DFT results

Au3Cu (I4/mmm); r²SCAN; min. optical phonon freq. at Γ (imag. as negative) 72.42 1/cm
Cd1 Mg2 S4 Sn1 (R3m); r²SCAN+SOC; calculated electronic band gap 1.16 eV
GaAl4Sb5 (I-4m2); PET-OMAD-S+D3(BJ) (machine-learned potential); G_Hill 29.34 GPa; E_Hill 74.90 GPa; elastic constant C11 100.9 GPa; elastic constant C12 23.76 GPa; elastic constant C13 42.95 GPa; elastic constant C33 81.40 GPa
Cu1 In2 Sn2 (Fmm2); GGA-PBEsol; a 4.425 Å; cell parameter along the b axis 4.569 Å; lattice parameter c 22.38 Å; ρ 7.790 g/cc; average nearest-neighbor distance 2.953 Å; Cu–neighbour distance averaged over the 12 closest atoms 2.947 Å
Ga1 Mg1 Rh1 Ti1 (F-43m); PBEsol on HSE06 bands+SOC; one-third of the trace of the electron mobility tensor at room temperature 36.50 cm²/Vs; hole mobility μh at room temperature (averaged over directions) 29.42 cm²/Vs
ordered Mg0.75Hg0.25S (P-43m), under 4 GPa; DD-RSH-CAM; calculated electronic band gap 3.79 eV
Au1 C1 Zr2 (P63/mmc); GGA-PBEsol; room-temperature resistivity 47.1 uOhm cm
Cu4 Hg1 (I4/m), +2% axial strain along [110] at fixed cross-section; r²SCAN; calculated electronic band gap 0.00 eV
Ti3AlC2 (P63/mmc); TM; calculated electronic band gap 0.00 eV [measured: band gap 0 eV (MAX phase, a metal, no gap)]
La2 Mg1 Pt2 (Immm); HSE06 (remark: without LO-TO splitting); highest Γ-point phonon frequency 258 1/cm
Li1 O2 Sc1 (P63/mmc); GGA-PBEsol; ΔEf -2.92 eV/atom
Cr1 Nb2 Ru1 (Fm-3m); N12-SX; mean density of states in a window of roughly ±0.2 eV centred on EF 0.244 states/eV per atom
MoSiGe (P3212), at 6 GPa; HSE06; a 4.628 Å; lattice parameter c 6.603 Å; ρ 7.998 g/cc; average nearest-neighbor distance 2.570 Å; shortest Si–neighbor distance in the first coordination shell 2.569 Å; distance from Si to its farthest first-shell neighbor 2.685 Å
Hg3 Se1 Te3 Zn1 (Pmm2); r²SCAN; a 4.492 Å; cell parameter along the b axis 8.986 Å; lattice parameter c 6.374 Å; ρ 7.286 g/cc; average nearest-neighbor distance 2.672 Å
Ba1 F1 O2 Sc1 (P4/mmm); r²SCAN0+SOC; calculated electronic band gap 5.93 eV
Al1 Au1 Li1 Y1 (F-43m); GGA-PBEsol; Poisson's ratio (Voigt–Reuss–Hill average) 0.280; polycrystalline longitudinal elastic wave velocity vl 4.501 km s⁻¹; S-wave velocity of the polycrystalline material 2.486 km s⁻¹; elastic-constant Debye temperature TD 314.4 K
tetragonal BaTiO3 (P4mm), -2.4% biaxial strain in the (110) plane, other dimensions held; r²SCAN; mean electronic dielectric constant ε∞ 5.688; n_avg (long-wavelength limit, mean over directions) 2.385 [measured: unstrained BaTiO3 (P4mm): electronic permittivity 5.76 (approximate, square of visible refractive index 2.4), refractive index 2.4 (average)]
ZrAgZn2 (Fm-3m); PBEsol+SOC; elastic constant C44 61.60 GPa; Poisson's ratio (Voigt–Reuss–Hill average) 0.332; polycrystalline longitudinal elastic wave velocity vl 4.622 km s⁻¹; S-wave velocity of the polycrystalline material 2.319 km s⁻¹; elastic-constant Debye temperature TD 306.1 K
Al2 Ir1 Pt1 (Cmmm); r²SCAN+SOC; calculated electronic band gap 0.00 eV
Cs1 F6 Rb2 Rh1 (R-3); GGA-PBEsol; elastic constant C44 8.07 GPa; highest Gamma-point phonon wavenumber of the calculated cell 512.4 1/cm; mixing energy relative to Cs3RhF6 and Rb3RhF6 in the R-3 structure 14.30 meV per atom; Poisson's ratio (Voigt–Reuss–Hill average) 0.377; polycrystalline longitudinal elastic wave velocity vl 3.053 km s⁻¹; S-wave velocity of the polycrystalline material 1.357 km s⁻¹
Ru3 Si1 (P4/mmm); LDA; ΔEf -0.26 eV/atom
HgIn4As4O (R3m); SevenNet-l3i5+D3(BJ) (machine-learned potential); average volume per atom 26.4 Å^3/atom
Ba2 O2 Te1 (C2/m); MACE-MPA-0 (machine-learned potential); min. optical phonon freq. at Γ (imag. as negative) 64.12 1/cm
ordered MoSe0.5Te1.5 (Pm), under uniaxial strain of -1.5% in the [100] direction; r²SCAN+D3(BJ); min. optical phonon freq. at Γ (imag. as negative) 99.85 1/cm